Crystal  System  Functional  Remark  Mean polar displacement of Sr along a [Å]  Mean polar displacement of Sr along b [Å]  Mean polar displacement of Sr along c [Å]  Ionic polarization from formal charges [μC/cm²]
Mg-doped rock-salt SrO (1 Mg replacing Sr in 16 formula units)  R3m phase, no external stress, a ≤ b ≤ c in pseudocubic notation  DFT-PBEsol  not checked against measurements; includes local shifts around the defects  0.025  0.025  0.025  6.6